First-principles data

Formula & Space group & Case & Functional & Remark & Result \\
\hline
Ga7AlAs8 & F-43m & interstitial Pd, an ordered alloy & DFT (r2SCAN) & - & net atomic charge of Pd from Bader analysis, defect charge state 0 -0.48 e \\
freestanding 1T-ZrSe2 monolayer with one Pd adatom & - & - & hybrid DFT (HSE06) & such sites, shapes and spins missed their lab check & atomic charge of Pd by Bader partitioning, total charge +1 0.17 e; net magnetic moment from spin at q = 0 0.0 μ_B; nearest-neighbor Pd–Se distance in charge state 0 2.45 Å; Δz of Pd above the outermost atomic plane (q = 0) 0.54 Å; atomic charge of Pd by Bader partitioning, total charge 0 -0.18 e \\